Calculated properties

We ran DD-r²SCAN on F on O's site in monoclinic HfO2 (space group P21/c) (on the O site with 3 Hf neighbours at a mean 2.08 Å, net spin 0 μB at charge +1 and 1 μB at charge 0) and found that its transition level above valence band (+1/0) is 6.05 eV and its transition level below conduction band (+1/0) is 0.53 eV.

When the third transition state in the aqueous cleavage of the Si-Ge bond of SiH(GeH3)2-GeH3 (a cluster model of SiGe) by HF2⁻ (3 further explicit waters, etchant at 1 mol/L, associative path; at this point: Si-F forms and H transfer) is calculated with ωB97M-V/SMD//B3LYP-D4, the intrinsic atomic orbital charge on the central Si is 0.81 e, the intrinsic atomic orbital charge on the leaving Ge is -0.38 e and the Si-F Wiberg bond order (forming bond) is 0.14.

We ran PBEsol on w-Al0.67Sc0.33N:Y with Y at 8.33% of cation sites ((0001) film at +1% biaxial strain, one quasi-random Al28Sc16Y4N48 cell) (remark: the same calculation in r2SCAN+rVV10 missed its lab check) and found that its electromechanical coupling kt² is 32.0 %.

We ran r²SCAN with HSE06 band edges on an antimony substitutional on silicon in FeSi-type ruthenium monosilicide (with the pure elements as reservoirs) (remark: an unsure finite-size correction; not checked against measurements) and found that its formation energy with Fermi level in mid gap is 2.34 eV and its most stable charge with Fermi level in mid gap is 1 e.

We ran HSE06 (relaxed in HSE06) on O-vacancy defect in an a-Ga-Zn-O film composition of Ga:Zn = 1:5 (atomic) (Fermi level at the conduction band minimum, against ½O2) (remark: a learned potential made the glass; not checked against measurements) and found that its standard deviation over samples of the formation energy at the most stable site (charge +2) is 0.25 eV and its standard deviation over samples of the formation energy at the most stable site (charge 0) is 0.20 eV.

When the etch step F(g) → F (on the site's own Si), with the surface's Ge-Si (the named bond) parted (the first reaction of F• near the Si-Ge dimer bond of (*Ge)2(*GeF)SiF) on Si0.5Ge0.5(100) 2×1 with a single F bonded to each dimer atom (at a site where one Si atom starts bonded to F at 1.59, Ge at 2.38, Ge at 2.39, Ge at 2.46 Å, 1.22 nm² cell) is calculated with HSE06-D3(BJ)//r²SCAN+rVV10 (remark: this method missed its lab check on barriers; a barrierless path may exist; a lower path may exist; another bond may react more easily; its electronic state is in doubt; one random arrangement of the alloy; semilocal DFT tends to lower or remove radicals' barriers; the etchant has already bound at the start; the saddle covers only part of the step; the saddle may be that of another motion), the reverse barrier is 2.10 eV.

We ran HSE06 on r²SCAN geometries on an O atom (bonded to 4 In; 2.66 Å from the defect) at interstitial H (charge -1; as H on metal; nearest metals In at 1.9 Å, In at 2.0 Å, In at 2.9 Å, In at 3.0 Å and In at 3.2 Å) in In2O3 (amorphous) (remark: such values missed their lab check; a learned potential made the glass; usually not the lowest form at this charge; the sign means little, as η is near 1) and found that its quadrupole coupling C_Q of ¹⁷O is 1.97 MHz.

When the reaction of adsorbed N2H4 with adsorbed F to produce adsorbed NH2NH and HF on the Mo/N-terminated (001) surface of β-Mo2N is calculated with harmonic transition-state theory on r²SCAN+rVV10//rev-vdW-DF2 (remark: the same calculation in rev-vdW-DF2 missed its lab check on barriers), the log10 of the backward rate constant in s⁻¹ (300 °C, per site at unit coverages) is 10.0.

When a phosphorus substitutional on beryllium in wurtzite beryllia (charge +3, no free-carrier scattering, averaged over directions) is calculated with r²SCAN + T-matrix and Boltzmann transport (remark: this method missed its lab check on dopants that give free carriers; the defect's scattering is probably a little low), the threshold defect concentration (lowering the lattice thermal conductivity at 300 K by 10%) is 5e+18 cm⁻³ and the threshold defect concentration (lowering the lattice thermal conductivity at 300 K by 50%) is 5.9e+19 cm⁻³.

We ran LAK on r²SCAN geometries on heavily doped β-Ga2O3 (C2/m) in which F occupies 1.11% of the O positions (N_F = 6.3×10²⁰ cm⁻³) (periodic array of neutral dopants, site beside 3 Ga (1 of them tetrahedral), at the undoped r2SCAN lattice, site symmetry m, no spin-orbit coupling) (remark: not checked against measurements; another form is close in energy, and other methods may prefer it) and found that its band velocity relative to the undoped band's (corrected for the array's band folding, at the Fermi surface) is 1, its spectral weight kept by the unfolded band (at the Fermi surface) is 98 %, its share of the band on F (at the Fermi surface) is 0.4 % and its share of the band on the replaced atom before doping (at the Fermi surface) is 0.5 %.

We ran LAK on r²SCAN geometries on an In atom (bonded to 5 O; 3.83 Å from the defect) at interstitial H (charge +1; as a hydroxyl; nearest metals Zn at 2.5 Å, In at 2.6 Å, In at 2.9 Å, In at 3.1 Å and Ga at 3.2 Å) in amorphous 4:2:3 indium-gallium-zinc oxide (remark: such values missed their lab check, which had only other elements; a learned potential made the glass) and found that its quadrupole coupling C_Q of ¹¹⁵In is 248 MHz.

We ran LAK with a full core hole on r²SCAN geometries on an O atom (neighbours Zn at 1.97 Å (which has 4 O), Ga at 2.01 Å (6 O), In at 2.11 Å (5 O), In at 2.54 Å (5 O)) in InGaZnO4 (amorphous) (defect-free, quenched sample 5, 1 eV broadening, energy scale calibrated to ZnO's measured peak) (remark: not checked against measurements; a learned potential made the glass) and found that its peak cross-section of the O K-edge absorption (1st of 5 peaks) is 0.80 Mb, its peak cross-section of the O K-edge absorption (2nd of 5 peaks) is 0.98 Mb, its peak cross-section of the O K-edge absorption (3rd of 5 peaks) is 0.71 Mb, its peak cross-section of the O K-edge absorption (4th of 5 peaks) is 0.41 Mb and its peak cross-section of the O K-edge absorption (5th of 5 peaks) is 0.33 Mb.

We ran HSE06-D3(BJ)//r²SCAN+rVV10 on the reaction Co(THF)* + THF(g) → Co(THF)2* at a top Co atom (originally bonded to 5 Cl) on (10-14)-oriented CoCl2 surface (1.49 nm² cell) (remark: not checked against measurements) and found that its reaction energy of the ligand's uptake is -0.27 eV.

We ran optB88-vdW//rev-vdW-DF2 on TaBr_ads → Ta_ads + Br_ads on Al3Ta(110), Al-terminated (remark: the same calculation in rev-vdW-DF2 missed its lab check) and found that its activation barrier from the adsorbed reactant is 0.86 eV.

We ran ωB97M-V//r²SCAN+rVV10 on PH3/h-BN (freestanding monolayer) (coverage 0.74 per nm², intact) (remark: not checked against measurements) and found that its adsorption energy (negative if bound) is -0.22 eV.

When Ru_6 on clean TaC(100) (unreacted with the surface) is calculated with RPBE (remark: the same calculation in r2SCAN+rVV10 missed its lab check; a larger cell may hold a lower, longer shape), the energy of the heaped or upright form less the flat-lying form is 0.07 eV.